1. β-Si3N4(0001) surface terminated with 6.0 OH nm⁻² and 6.0 NH nm⁻², bis(ethylcyclopentadienyl)ruthenium adsorbed on a full inhibitor layer of bis(dimethylamino)dimethylsilane (bound by SiMe2(NMe2)2 + H* → SiC4H12N* + C2H7N; 2.0 per nm²), less one molecule per cell,, 1.50 nm² cell: optB88-vdW//r2SCAN+rVV10 (remark: not checked against measurements; the slab has a lower form) molecular ΔE_ads (negative for binding) -1.42 eV
2. a-SiO2 (4.1 OH/nm²), dimethylbis(methylcyclopentadienyl)hafnium adsorbed, 1.45 nm² cell: HSE06-D3(BJ)//r2SCAN+rVV10 (remark: not checked against measurements; one patch of a glass that a learned potential made; the slab has a lower form) molecular ΔE_ads (negative for binding) -1.22 eV